Mg2TiO4 (dimagnesium titanate) in I4/mmm by HSE06 hybrid DFT => theoretical bandgap energy 3.17 eV